Calculated properties

r2SCAN+rVV10 gives the LiNaTe (011) surface (Pnma) a surface energy σ of 0.5 J m-2. r2SCAN gives the Cu₃In (010) surface (Pmmn) a surface energy σ of 1.2 J m-2. r2SCAN predicts that the AlCd₄Y₅ (001) surface (P4/mmm) has a surface energy σ of 1.2 J m-2. r2SCAN gives the ThCr2Si2-type Co₂ScSi₂ (001) surface (spin-restricted) a surface energy σ of 1.9 J m-2.